Q: What does one-shot HSE06 on r²SCAN+rVV10 orbitals and geometries give for a slab model of the orthorhombic Pca21 HfO$_{2}$ (110) surface (free-standing, 8 cation layers) (bulk P along [001], H$_{2}$O surface density of 1 per 36 Å² on each of the two faces) (remark: this method missed its lab check; sensitive to the arrangement of H; the k-mesh can miss a band edge)?
A: The ionization energy from the bulk VBM averaged over both surfaces is 7.27 eV.

Task: estimate the one-shot HSE06 on r²SCAN+rVV10 orbitals and geometries result for a free-standing ZrO$_{2}$ slab (parent phase: monoclinic P21/c, orientation: (110), cation layers: 8) (p(2×1) cell, clean slab) (remark: not checked against measurements; the k-mesh can miss a band edge).
Answer: IP (average of both sides) 6.79 eV, EA (average of both surfaces) 1.46 eV and computed bandgap (counting any surface states) 5.3 eV

Q: What does r²SCAN+rVV10 give for a slab model of the orthorhombic Pca21 Hf$_{0.5}$Zr$_{0.5}$O$_{2}$ (100) surface (free-standing, 6 cation layers) (P ∥ c, alternating Hf/Zr planes, ε$_{biaxial}$ = +1.5%, clean) (remark: not checked against measurements; it may have no barrier to the lower form; only metastable; the k-mesh can miss a band edge)?
A: The ionization energy at the positive polar face is 7.26 eV, the ionization potential (IP) of the negative polar face is 7.43 eV, the E$_{ea}$ (positively polarised face) is 3.42 eV, the electron affinity of the negative polar surface is 3.59 eV and the computed bandgap (counting any surface states) is 3.8 eV.

Task: estimate the one-shot HSE06 on r²SCAN+rVV10 orbitals and geometries result for a free-standing (112) film of 6 cation layers cut from anatase (I41/amd) TiO2 (at -2% biaxial strain, bare) (remark: not checked against measurements; the k-mesh can miss a band edge).
Answer: IP (average of both sides) 8.86 eV